Ba2Mg12In7 in P-3 by DFT-r2SCAN => V/N 26.7 Å^3/atom
TiNb2Au in No. 123 by DFT-r2SCAN => ΔHf -0.15 eV atom⁻¹